Calculated properties

1. α-cristobalite SiO2(101) surface with a single-silanol density of 4.9 nm⁻², reaction O-MoOCl3* + H2O → O-MoOCl2(OH)* + HCl (co-reactant's ligand exchange; following O-H* + MoOCl4 → O-MoOCl3* + HCl; the grafted Mo is bonded to one O of the surface), surface supercell of 1.63 nm²: r2SCAN+rVV10 Bader partial charge of the reacting molybdenum atom at the transition state 2.65 e, Bader partial charge of the reacting chlorine atom at the transition state -0.58 e
2. clean Mo(110) surface, reaction Hf(NMe2)4 → C8H23HfN4* + H* (by C-H scission; Hf(NMe2)4 = tetrakis(dimethylamido)hafnium) at a full inhibitor layer of acetic acid (bound by AcOH → C2H3O* + O* + ½ H2; 3.9 per nm²), less one molecule per cell,, supercell area of 1.54 nm²: r2SCAN+rVV10 (remark: an unconfirmed saddle) atoms-in-molecules (AIM) charge of the reacting Mo atom at the transition state 0.43 e, atoms-in-molecules (AIM) charge of the reacting C atom at the transition state 0.15 e, atoms-in-molecules (AIM) charge of the reacting H atom at the transition state -0.20 e
3. clean W(110) surface, reaction MoOCl4 → MoOCl3* + Cl* at a full inhibitor layer of butanethiol (bound by BuSH → C4H9* + S* + ½ H2; 2.7 per nm²), supercell area of 1.48 nm²: r2SCAN+rVV10 (remark: an unconfirmed saddle; the inhibitors move aside, over an unknown barrier) atoms-in-molecules (AIM) charge of the reacting Mo atom at the transition state 1.90 e, atoms-in-molecules (AIM) charge of the reacting Cl atom at the transition state -0.67 e
4. bare Cu(111), reaction MoO2Cl2 → MoO2Cl* + Cl* at a full inhibitor layer of 3-hexyne (bound by hexyne → C6H9* + ½ H2; 2.7 per nm²), 1.48 nm² cell: r2SCAN+rVV10 atoms-in-molecules (AIM) charge of the reacting Mo atom at the transition state 2.03 e, atoms-in-molecules (AIM) charge of the reacting Cl atom at the transition state -0.61 e
5. clean Pt(111) surface, reaction MoCl5 → MoCl4* + Cl* at a full inhibitor layer of (dimethylamino)trimethylsilane (bound by SiMe3(NMe2) → SiC5H14N* + ½ H2; 1.8 per nm²), less one molecule per cell,, supercell area of 1.67 nm²: r2SCAN+rVV10 (remark: an unconfirmed saddle) atoms-in-molecules (AIM) charge of the reacting Mo atom at the transition state 1.68 e, atoms-in-molecules (AIM) charge of the reacting Cl atom at the transition state -0.44 e